Computed values

NbO2F [P4/mmm] by GGA-PBE (remark: doubtful) → me* 0.51 m_0
Mg3O2S [P-3m1] by SCAN → theoretical band-gap energy 1.10 eV
YNiIr [Imma], (1,1) superlattice by GGA-PBEsol → Ni–neighbour distance averaged over the 6 closest atoms 2.550 angstrom
ordered CdTe0.25S0.25Se0.5 [P3m1], (1,1) superlattice by GGA-PBE (remark: doubtful: it includes the strain energy of another functional's geometry) → E_f -0.55 eV atom⁻¹
KInOSe [Pmm2] by GGA-PBEsol → theoretical band-gap energy 0.00 eV
TiSe2, 2D slab by r²SCAN (remark: doubtful) → work function 5.40 eV
ordered LiTa0.5Nb0.5O3 [R3], (1,1) superlattice by HSE06@PBE → theoretical band-gap energy 5.46 eV
Zr2CN [P-6m2] by GGA-PBEsol → density of states within about 0.4 eV of the Fermi energy 0.265 states/eV per atom
TiSiN2O [Cc] by GGA-PBE → E_f -1.63 eV atom⁻¹
zinc-blende AlN by r²SCAN → me* 0.37 m_0
GeZrO4 [Pc] by GGA-PBE → density 5.812 g/cc, nearest-neighbor distance averaged over all atoms 1.893 angstrom, unit cell dimension a 4.908 angstrom, lattice constant b 4.967 angstrom, c-axis lattice parameter 5.374 angstrom, β (conventional cell) 96.47 degrees
In2AlBN4 [P3m1], (1,1) superlattice by GW (G₀W₀@PBE) → theoretical band-gap energy 1.23 eV
V2CP MAX phase [P63/mmc] by GGA-PBEsol → density of states within about 0.4 eV of the Fermi energy 0.477 states/eV per atom
AuAgInSn [Pmm2], 1 + 1 superlattice by LAK → theoretical band-gap energy 0.00 eV
Ta3CN2 [P-6m2] by LDA → density of states within about 0.4 eV of the Fermi energy 0.366 states/eV per atom
TaNb5C3N3 [P31m], (1,1) superlattice by SevenNet-0 (machine-learned potential) → θD^el 493.9 K